Simulation summary

With r2SCAN meta-GGA, we obtain for ordered Rh2Ga0.5Al0.5Sn [Pmmm] a B0 of 185 GPa.